DFT results

amorphous SiO2 with 4.1 OH/nm², reaction O-[C3H9Si]* + Hf(MeCp)2Me2 → O-Hf(MeCp)2Me* + [C3H9Si]Me (Hf(MeCp)2Me2 = dimethylbis(methylcyclopentadienyl)hafnium) at a full inhibitor layer of (dimethylamino)trimethylsilane (bound by SiMe3(NMe2) + H* → SiC3H9* + C2H7N; 2.8 per nm²), in-plane cell area 1.45 nm², pressure of the gas 10 Pa by transition-state theory on HSE06-D3(BJ)//r2SCAN+rVV10 (remark: not checked against measurements; a higher saddle may lie on the way; one patch of a glass that a learned potential made; the slab has a lower form; with estimated vibrations) -> log10 of the rate constant of the reaction from the adsorbed state in s⁻¹ (250 °C) -19.0